| crystal | space group | case | method | remark | result |
|---|---|---|---|---|---|
| ordered Sn0.2Si0.3Ge0.5 | Imm2 | - | DFT-PBEsol | - | calculated E_gap (HOMO-LUMO) 0.000 eV |
| In2PN | P-4m2 | Pb substituting for In, 1 in 16 | DFT-PBE | - | calculated E_gap (HOMO-LUMO) 0.000 eV |
| Si2CO6 | C2 | neutral H interstitial (H_i), supercell size: 36 atoms | HSE06@PBE | - | calculated E_gap (HOMO-LUMO) 3.606 eV; total spin moment per cell 1 μ_B; max. atomic spin moment ms 0.280 μ_B |
| molybdenum disulfide | - | neutral Mo antisite on the S site (Mo_S) in a sheet, supercell size: 36 atoms | HSE06@PBE | - | calculated E_gap (HOMO-LUMO) 1.456 eV; total spin moment per cell 2 μ_B; max. atomic spin moment ms 1.656 μ_B |
| InSbNi2O6 | R3 | - | DFT (LDA) | not the ground state | calculated E_gap (HOMO-LUMO) 0.000 eV |
| ordered Si0.5Ge0.3Sn0.2 | Cm | P replacing Si (P_Si) (site 4 of 5), sublattice concentration 1/15 | DFT-r2SCAN | - | calculated E_gap (HOMO-LUMO) 0.000 eV |
| LiBeAs | P4/nmm | neutral vacancy on the As sublattice (V_As), supercell size: 48 atoms | B3LYP | - | calculated E_gap (HOMO-LUMO) 0.000 eV |
| ordered Sn0.1Si0.9 | Cm | - | DFT (LDA) | - | calculated E_gap (HOMO-LUMO) 0.000 eV |
| MoSTe | P-3m1 | neutral vacancy on the S sublattice (V_S), biaxial ε∥ = -0.8%, (0001) plane in the ordered lattice's basis, cell size 24 atoms | B3LYP | - | calculated E_gap (HOMO-LUMO) 0.000 eV |
| TeSe5 | P1 | Bi substituting for Se (site 3 of 5), 1 in 25 | DFT-PBE | - | calculated E_gap (HOMO-LUMO) 0.000 eV |
| ordered Zr0.5Ti0.5O2 | I-4m2 | In replacing Ti (In_Ti), sublattice concentration 1/5 | DFT-PBEsol | - | calculated E_gap (HOMO-LUMO) 0.000 eV |
| GeSi2 | I-4m2 | neutral vacancy on the Si sublattice (V_Si) (next to 4 Si), supercell size: 30 atoms | DFT-PBEsol | - | calculated E_gap (HOMO-LUMO) 0.000 eV |
| In2Ga2Se3Te | P3m1 | - | PBE+D3(BJ) | - | calculated E_gap (HOMO-LUMO) 0.160 eV |
| In4As3P | P-43m | - | PBE+D3(BJ) | - | calculated E_gap (HOMO-LUMO) 0.000 eV |
| Zr2Sn2S7Se | P3m1 | Sb replacing Sn (Sb_Sn) (site 1 of 2), 16.7% Sb-doped | PBE+D3(BJ) | - | calculated E_gap (HOMO-LUMO) 0.000 eV |
| GeSb2Se4 | - | neutral Se-on-Ge antisite in a sheet, 28-atom cell | vdW-DF-C09 | - | calculated E_gap (HOMO-LUMO) 0.155 eV |
| Mo4S2Se5Te | P3m1 | N substituting for S (site 1 of 2), 1 in 6 | PBE+D3(BJ) | - | calculated E_gap (HOMO-LUMO) 0.000 eV |
| cobalt triantimonide | Im-3 | - | AM05 | - | calculated E_gap (HOMO-LUMO) 0.195 eV |
| ordered Sn0.125Ge0.25Si0.625 | R3m | - | DFT-PBE | - | calculated E_gap (HOMO-LUMO) 0.076 eV |
| hafnium carbide | P63mc | N replacing C (N_C) (site 1 of 2), 6.25% N-doped | PBE0 | - | calculated E_gap (HOMO-LUMO) 0.000 eV |
| HfPdSi | Pnma | - | AM05 | - | calculated E_gap (HOMO-LUMO) 0.000 eV |
| α-sodium disulfide | - | Br replacing S (Br_S) (site 2 of 2), 16.7% Br-doped | DFT-r2SCAN | - | calculated E_gap (HOMO-LUMO) 0.000 eV |
| Hf3ZrS7Se | P1 | Nb substituting for Hf (site 2 of 3), 1 in 6 | PBE+D3(BJ) | - | calculated E_gap (HOMO-LUMO) 0.000 eV |
| Hg3Zn3S5Se | P3m1 | In substituting for Zn (site 3 of 3), 1 in 9 | TPSS | - | calculated E_gap (HOMO-LUMO) 0.000 eV |
| ScInGaN3 | Imm2 | neutral vacancy on the Sc sublattice (V_Sc), in-plane biaxial strain of -2.4%, (001)-oriented ({001} in the tetragonal setting), supercell size 30 atoms | TPSS | - | calculated E_gap (HOMO-LUMO) 0.457 eV |
| WMoS4 | P-6m2 | neutral Mo interstitial, 24-atom cell | PBE+D3(BJ) | doubtful: the moment doesn't fit the electron count, so bands are partly filled on this k-mesh | calculated E_gap (HOMO-LUMO) 0.000 eV |
| ordered Cd0.25Zn0.75O | P3m1 | P replacing O (P_O) (site 3 of 8), sublattice concentration 1/24 | r2SCAN+rVV10 | - | calculated E_gap (HOMO-LUMO) 0.000 eV |
| GaAl6BP8 | P-42m | neutral vacancy on the P sublattice (V_P) (next to 3 Al and 1 Ga), supercell size: 32 atoms | DFT-PBE | - | calculated E_gap (HOMO-LUMO) 0.000 eV |
| Na2Pt | Cmcm | Ag substituting for Pt, under +1.5% of biaxial strain in the (10-10) plane, 1 in 8 | DFT-PBE | - | calculated E_gap (HOMO-LUMO) 0.000 eV |
| HfSn3O8 | Pmmm | neutral Sn vacancy (site 1 of 3), 24-atom cell | DFT-HSE06 | - | calculated E_gap (HOMO-LUMO) 0.786 eV; total spin moment per cell 4 μ_B; max. atomic spin moment ms 0.592 μ_B |
| ordered Bi2S1.5Te1.5 | Cm | neutral Bi antisite on the Te site (Bi_Te) (site 1 of 3), supercell size: 30 atoms | PBE+rVV10L | - | calculated E_gap (HOMO-LUMO) 0.000 eV |
| ordered Sn0.2Ge0.8 | Cm | Sb replacing Sn (Sb_Sn) (site 1 of 2), sublattice concentration 1/6 | vdW-DF-cx | - | calculated E_gap (HOMO-LUMO) 0.000 eV |